Computed values

hexagonal HoCo5Si (holmium cobalt silicide) (space group P63/mmc, No. 194) was studied in PBE, where its lattice parameter a equals 4.716 Å and its unit-cell parameter c equals 18.83 Å.
Within PBE, rhombohedral CrMoC2 (chromium molybdenum carbide) (space group R-3m, No. 166) (biaxially strained by -1% in the (0001) plane) is found to have a lattice parameter a of 3.002 Å, a unit-cell parameter c of 14.63 Å, a ρ_calc of 7.502 g/cm^3, an avg. NN distance rNN of 2.098 Å, a shortest Mo–X distance (X in the first shell) of 2.165 Å and a longest Mo–neighbour distance in the first coordination sphere of 2.165 Å.
orthorhombic Pt3Pd intermetallic (space group Cmmm, No. 65) (uniaxially strained by +0.5% along [100]) was studied in PBEsol, where its lattice parameter a equals 5.566 Å, its lattice constant b equals 7.785 Å, its unit-cell parameter c equals 2.753 Å, its ρ_calc equals 19.26 g/cm^3, its avg. NN distance rNN equals 2.753 Å and its shortest Pd–X distance (X in the first shell) equals 2.753 Å.
Within PBEsol, rhombohedral Co2Ni2Cu intermetallic (space group R-3m, No. 166) (biaxially strained by +1.5% in the (0001) plane) is found to have a lattice parameter a of 2.489 Å, a unit-cell parameter c of 30.17 Å, a ρ_calc of 9.191 g/cm^3, an avg. NN distance rNN of 2.439 Å, a shortest Ni–X distance (X in the first shell) of 2.426 Å and a longest Ni–neighbour distance in the first coordination sphere of 2.489 Å.
Within PBE, orthorhombic Pr5V2As6 (praseodymium vanadium arsenide) (space group Pbam, No. 55) is found to have a lattice parameter a of 11.78 Å, a lattice constant b of 13.67 Å and a unit-cell parameter c of 4.088 Å.
In experiments on InN (F-43m), a = 4.98 Å (3C, 298 K) and the density is 6.97 g/cm³ (cubic, X-ray). Within PBEsol, cubic InN (indium nitride) (space group F-43m, No. 216) is found to have a lattice parameter a of 4.989 Å, a ρ_calc of 6.891 g/cm^3, an avg. NN distance rNN of 2.160 Å, a shortest In–X distance (X in the first shell) of 2.160 Å and a longest In–neighbour distance in the first coordination sphere of 2.160 Å.
tetragonal In2SbBi (space group P4mm, No. 99) was studied in PBE+D3(BJ), where its lattice parameter a equals 4.856 Å, its unit-cell parameter c equals 4.812 Å, its ρ_calc equals 8.201 g/cm^3, its avg. NN distance rNN equals 3.051 Å, its shortest Sb–X distance (X in the first shell) equals 3.037 Å and its longest Sb–neighbour distance in the first coordination sphere equals 3.037 Å.
Within PBEsol, trigonal Hg3SeTe2 (space group P3m1, No. 156) (uniaxially strained by -3.6% along [0001]) is found to have a lattice parameter a of 4.572 Å, a unit-cell parameter c of 10.66 Å, a ρ_calc of 8.055 g/cm^3, an avg. NN distance rNN of 2.727 Å, a shortest Te–X distance (X in the first shell) of 2.782 Å and a longest Te–neighbour distance in the first coordination sphere of 2.799 Å.
In the lab, AlYO3 (orthorhombic, Pnma) shows a density of 5.35 g/cm³ (single crystal, undoped). trigonal AlYO3 (aluminum yttrium oxide) (space group P3m1, No. 156) was studied in PBEsol, where its lattice parameter a equals 3.316 Å, its unit-cell parameter c equals 6.204 Å, its ρ_calc equals 4.606 g/cm^3, its avg. NN distance rNN equals 1.964 Å, its shortest Y–X distance (X in the first shell) equals 2.168 Å and its longest Y–neighbour distance in the first coordination sphere equals 2.285 Å.
Within r²SCAN+rVV10, monoclinic SnMoSe4 (tin molybdenum selenide) (space group P2/m, No. 10) is found to have a lattice parameter a of 5.850 Å, a lattice constant b of 3.594 Å, a unit-cell parameter c of 6.788 Å, a ρ_calc of 6.177 g/cm^3, an avg. NN distance rNN of 2.572 Å and a conventional unit cell angle β of 92.09 degrees.
When unstrained BN (phase not stated) is measured, the density is 2.27 g/cm³ (theoretical full density, non-cubic form). orthorhombic BN (space group Fmm2, No. 42) (uniaxially strained by -3% along [001]) was studied in rev-vdW-DF2, where its lattice parameter a equals 2.531 Å, its lattice constant b equals 6.514 Å, its unit-cell parameter c equals 4.214 Å, its ρ_calc equals 2.372 g/cm^3, its avg. NN distance rNN equals 1.419 Å and its shortest N–X distance (X in the first shell) equals 1.419 Å.
monoclinic ordered Si0.5Ge2.5N4 (space group Pm, No. 6) was studied in r2SCAN, where its lattice parameter a equals 7.966 Å, its lattice constant b equals 3.052 Å, its unit-cell parameter c equals 7.980 Å, its ρ_calc equals 4.967 g/cm^3, its avg. NN distance rNN equals 1.805 Å and its conventional unit cell angle β equals 119.9 degrees.
Within PBE, cubic Pr6MnPt7Cd16 intermetallic (space group Fm-3m, No. 225) is found to have a lattice parameter a of 13.80 Å.
Within rev-vdW-DF2, monoclinic ordered MoS0.25Se1.75 (space group Pm, No. 6) (biaxially strained by -1.5% in the (001) plane) is found to have a lattice parameter a of 5.603 Å, a lattice constant b of 3.236 Å, a unit-cell parameter c of 13.05 Å, a ρ_calc of 6.798 g/cm^3, an avg. NN distance rNN of 2.497 Å and a shortest Se–X distance (X in the first shell) of 2.525 Å.
Within PBE, rhombohedral ordered Sn0.1Ge0.7Si0.2 (space group R3m, No. 160) is found to have a lattice parameter a of 4.089 Å, a unit-cell parameter c of 50.20 Å, a ρ_calc of 4.683 g/cm^3, an avg. NN distance rNN of 2.476 Å, a shortest Si–X distance (X in the first shell) of 2.426 Å and a longest Si–neighbour distance in the first coordination sphere of 2.480 Å.
Experiment gives SiC (6H, P63mc) a density of 3.22 g/cm³ (ceramic, commercial pressure-densified, proprietary additives). Experiment gives unstrained SiC (α, P63mc) a = 3.082, c = 15.12 Å (298 K). 6H-SiC (space group P63mc) (-1% biaxial strain in the (0001) plane) was studied in PBEsol, where its lattice parameter a equals 3.050 Å, its unit-cell parameter c equals 15.15 Å, its ρ_calc equals 3.274 g/cm^3, its avg. NN distance rNN equals 1.872 Å, its shortest Si–X distance (X in the first shell) equals 1.871 Å and its longest Si–neighbour distance in the first coordination sphere equals 1.892 Å.
As measured, unstrained CuZr (amorphous, metallic glass) has a density of 7.33 g/cm³. monoclinic CuZr intermetallic (space group Cm, No. 8) (biaxially strained by -2.4% in the (100) plane) was studied in PBEsol, where its lattice parameter a equals 6.601 Å, its lattice constant b equals 7.968 Å, its unit-cell parameter c equals 5.226 Å, its ρ_calc equals 7.686 g/cm^3, its avg. NN distance rNN equals 2.580 Å and its shortest Cu–X distance (X in the first shell) equals 2.488 Å.
monoclinic Ni3Cu5 intermetallic (space group P2/m, No. 10) (biaxially strained by -0.75% in the (010) plane) was studied in PBE, where its lattice parameter a equals 4.360 Å, its lattice constant b equals 2.548 Å, its unit-cell parameter c equals 8.343 Å, its ρ_calc equals 8.985 g/cm^3, its avg. NN distance rNN equals 2.503 Å and its shortest Ni–X distance (X in the first shell) equals 2.497 Å.
Within PBEsol, trigonal Ru2PtNi intermetallic (space group P3m1, No. 156) is found to have a lattice parameter a of 2.690 Å, a unit-cell parameter c of 8.404 Å, a ρ_calc of 14.37 g/cm^3 and an avg. NN distance rNN of 2.556 Å.
Within PBE, hexagonal La16Mn2Al11 intermetallic (space group P-62m, No. 189) is found to have a lattice parameter a of 9.123 Å and a unit-cell parameter c of 11.22 Å.
Fe7NiB4 (space group Amm2) (at 5 GPa) was studied in PBE, where its lattice parameter a equals 4.191 Å, its lattice constant b equals 7.079 Å, its unit-cell parameter c equals 7.117 Å, its ρ_calc equals 7.752 g/cm^3, its avg. NN distance rNN equals 2.108 Å and its shortest Fe–X distance (X in the first shell) equals 2.130 Å.
Experimentally, GeO2 (P42/mnm) has a = 4.394, c = 2.852 Å (rutile) and a density of 6.239 g/cm³ (tetragonal, 298 K). Within PBEsol, tetragonal GeO2 is found to have a lattice parameter a of 4.435 Å, a unit-cell parameter c of 2.893 Å, a ρ_calc of 6.106 g/cm^3, an avg. NN distance rNN of 1.890 Å, a shortest O–X distance (X in the first shell) of 1.890 Å and a longest O–neighbour distance in the first coordination sphere of 1.920 Å.
Within PBE, orthorhombic BaCo3Tl2Pb4 intermetallic (space group Cmcm, No. 63) is found to have a lattice parameter a of 8.425 Å, a lattice constant b of 26.47 Å and a unit-cell parameter c of 4.400 Å.
In the lab, Ni2Ge (P63/mmc) shows a = 3.96 Å (NiAs type). Within PBEsol, hexagonal Ni2Ge (nickel germanide) (space group P63/mmc, No. 194) is found to have a lattice parameter a of 3.976 Å, a unit-cell parameter c of 5.017 Å, a ρ_calc of 9.188 g/cm^3, an avg. NN distance rNN of 2.366 Å, a shortest Ni–X distance (X in the first shell) of 2.296 Å and a longest Ni–neighbour distance in the first coordination sphere of 2.616 Å.